{"compound": "CuAgO₂", "space_group": "P6₃/mmc, No. 194", "system": "neutral V_Ag center, 32 atoms per supercell", "method": "DFT-PBEsol", "DOS within ~0.4 eV of EF [states/eV per atom]": 0.649, "spin polarization P close to the Fermi level [%]": 16.77, "M_tot per cell [Bohr magnetons]": 10.44, "largest atomic spin magnetic moment [Bohr magnetons]": 0.625}
{"compound": "D0c AlPt₃", "system": "Pb_Pt center (site 1 of 2), substituted fraction x = 1/24", "method": "HLE17", "DOS within ~0.4 eV of EF [states/eV per atom]": 0.407}
{"compound": "Sn₃SiGe₄", "space_group": "Amm2, No. 38", "method": "HSE12s", "DOS within ~0.4 eV of EF [states/eV per atom]": 0.045}
{"compound": "SnGe₄Si₉", "space_group": "R3m, No. 160", "system": "neutral V_Si center (site 5 of 9), 42 atoms per supercell", "method": "GFN1-xTB (tight binding)", "DOS within ~0.4 eV of EF [states/eV per atom]": 0.242}
{"compound": "BaLaPd2Ga2", "space_group": "P-3m1", "system": "Au substituting for Pd, 1 in 8", "method": "AM05", "DOS within ~0.4 eV of EF [states/eV per atom]": 0.827}
{"compound": "AuGa2Se4", "space_group": "P-42m", "system": "neutral Ga vacancy, 28-atom cell", "method": "DFT-PBEsol", "DOS within ~0.4 eV of EF [states/eV per atom]": 0.372}
{"compound": "Mn2Fe3Ni3", "space_group": "P4mm", "method": "HSE03", "DOS within ~0.4 eV of EF [states/eV per atom]": 0.364, "spin polarization P close to the Fermi level [%]": -43.27, "largest atomic spin magnetic moment [Bohr magnetons]": 3.897}
{"compound": "In₅Zr₄Sc", "space_group": "P4/mmm, No. 123", "system": "neutral Cᵢ center, 40 atoms per supercell", "method": "DFT-r2SCAN", "DOS within ~0.4 eV of EF [states/eV per atom]": 0.633}
{"compound": "AlHf₂", "space_group": "I4/mcm, No. 140", "system": "Si_Al center, 12.5% Si-doped", "method": "rVV10", "DOS within ~0.4 eV of EF [states/eV per atom]": 1.049}
{"compound": "VTi₃Zr₂C₆", "space_group": "P4/mmm, No. 123", "method": "DFT-HSE06", "DOS within ~0.4 eV of EF [states/eV per atom]": 0.190}
{"compound": "La2Au2Al", "space_group": "P4/mbm", "system": "neutral Au vacancy, 30-atom cell", "method": "vdW-DF3-opt2", "DOS within ~0.4 eV of EF [states/eV per atom]": 0.773}
{"compound": "Ba2AuZn3", "space_group": "Fmmm", "system": "neutral Ba vacancy (next to 2 Au and 10 Zn), 36-atom cell", "method": "DFT-r2SCAN", "DOS within ~0.4 eV of EF [states/eV per atom]": 0.659}
{"compound": "In₅FeY", "space_group": "P4/mmm, No. 123", "system": "neutral Bᵢ center, 28 atoms per supercell", "method": "BLYP", "DOS within ~0.4 eV of EF [states/eV per atom]": 0.481, "spin polarization P close to the Fermi level [%]": -2.69, "M_tot per cell [Bohr magnetons]": 0.185, "largest atomic spin magnetic moment [Bohr magnetons]": 1.989}
{"compound": "Sr2Zn2HgAl", "space_group": "P-6m2", "method": "DFT-r2SCAN", "DOS within ~0.4 eV of EF [states/eV per atom]": 0.583}
{"compound": "Ga₂FeZr₆", "space_group": "P6̄2m, No. 189", "system": "neutral Nᵢ center, 27 atoms per supercell", "method": "DFT (LDA)", "DOS within ~0.4 eV of EF [states/eV per atom]": 0.997}
{"compound": "magnesium silver antimonide", "space_group": "I4̄c2, No. 120", "system": "Te_Sb center, substituted fraction x = 1/8", "method": "DFT (LDA)", "DOS within ~0.4 eV of EF [states/eV per atom]": 0.159}
{"compound": "Mn₂Ba₃S₆", "space_group": "Fmmm, No. 69", "system": "La_Ba center (8-fold site), substituted fraction x = 1/9", "method": "DFT-r2SCAN", "DOS within ~0.4 eV of EF [states/eV per atom]": 0.290, "spin polarization P close to the Fermi level [%]": 79.75, "M_tot per cell [Bohr magnetons]": 25.11, "largest atomic spin magnetic moment [Bohr magnetons]": 3.904}
{"compound": "AlRh₂Mn", "space_group": "Fm3̄m, No. 225", "system": "Ni_Mn center, substituted fraction x = 1/8", "method": "WC", "DOS within ~0.4 eV of EF [states/eV per atom]": 0.596, "spin polarization P close to the Fermi level [%]": 58.29, "M_tot per cell [Bohr magnetons]": 30.3, "largest atomic spin magnetic moment [Bohr magnetons]": 3.421}
{"compound": "Mo₅Ti₅Ge₃Si₃", "space_group": "Cm, No. 8", "method": "r2SCAN+SOC", "DOS within ~0.4 eV of EF [states/eV per atom]": 0.529}
{"compound": "Rh6NiAl5", "space_group": "Cmmm", "method": "DFT-PBEsol", "DOS within ~0.4 eV of EF [states/eV per atom]": 0.541, "spin polarization P close to the Fermi level [%]": -25.74, "polycrystalline shear modulus in the Voigt-Reuss-Hill approximation [GPa]": 103.1, "modulus of elasticity (Hill average) [GPa]": 266.9, "largest atomic spin magnetic moment [Bohr magnetons]": 0.531, "VRH Poisson's ratio": 0.295}
{"compound": "CuAl2-type dichromium boride", "system": "O_B center, 25% O-doped", "method": "WC", "DOS within ~0.4 eV of EF [states/eV per atom]": 0.962}
{"compound": "AuPd₂Se₃", "space_group": "P3̄m1, No. 164", "system": "neutral V_Au center, 36 atoms per supercell", "method": "DFT-r2SCAN", "DOS within ~0.4 eV of EF [states/eV per atom]": 0.391}
{"compound": "BiCuPd₆", "space_group": "P4/mmm, No. 123", "system": "neutral Pd_Bi center, 32 atoms per supercell", "method": "DFT-r2SCAN", "DOS within ~0.4 eV of EF [states/eV per atom]": 0.923}
{"compound": "ZrHfCa₂Sb₄", "space_group": "P2/m, No. 10", "system": "As_Sb center (next to 3 Ca, 1 Hf and 2 Zr), substituted fraction x = 1/16", "method": "r2SCAN+SOC", "DOS within ~0.4 eV of EF [states/eV per atom]": 0.215}